compound & system & theory & remark & result \\
\hline
the reaction CH3OH* → CH2OH* + H* on Ru(10-15) precovered with 1.8 acac per nm² & 1.69 nm² cell, acac: acetylacetonate & harmonic transition-state theory on optB88-vdW//rev-vdW-DF2 & the same calculation in rev-vdW-DF2 missed its lab check on clean surfaces' barriers & log10 of the rate constant of the forward reaction in s⁻¹ at 200 °C 4.0; log10 of the rate constant of the forward reaction in s⁻¹ at 300 °C 5.5; log10 of the rate constant of the forward reaction in s⁻¹ at 400 °C 6.6; log10 of the reverse reaction rate per site in s⁻¹ at unit coverages and 300 °C 3.5 \\
the reaction BH2OC(CH3)(CHC(CH3)(O))* → acac* + BH2* on Ir(100) & acac: acetylacetonate & harmonic transition-state theory on optB88-vdW//rev-vdW-DF2 & the same calculation in rev-vdW-DF2 missed its lab check on barriers; a bond is so stretched that an adsorbate may be little more than its pieces; a lower, chelated state may have been missed; the barrier may be far too high, as the path may not begin at the reactant's lowest pose; a reactant or product has no intact minimum; further bonds break past the saddle & log10 of the rate constant of the forward reaction in s⁻¹ at 200 °C -0.5; log10 of the rate constant of the forward reaction in s⁻¹ at 300 °C 2.0; log10 of the rate constant of the forward reaction in s⁻¹ at 400 °C 3.7 \\
reaction Rh(acac)(CO)2* + O* → Rh(CH3C(O)CHC(CH2)O)(CO)2* + OH* on Rh(211) precovered with 7.9 O per nm² & 1.78 nm² cell, acac: acetylacetonate & harmonic transition-state theory on r2SCAN+rVV10//rev-vdW-DF2 & the same calculation in rev-vdW-DF2 missed its lab check on clean surfaces' barriers; the surface itself rearranges; the layer rearranges into a higher form than its reference, and a lower one may exist; the barrier may be too high, as the path starts above the reactants' lowest state; the slab's lower magnetic state isn't used; may be too fast, as any rise to the separated fragments isn't counted & log₁₀(k_1/s⁻¹), forward step, per site with θ = 1 for each adsorbed reactant, T = 200 °C 2.7; log₁₀(k_1/s⁻¹), forward step, per site with θ = 1 for each adsorbed reactant, T = 300 °C 4.3; log₁₀(k_1/s⁻¹), forward step, per site with θ = 1 for each adsorbed reactant, T = 400 °C 5.4 \\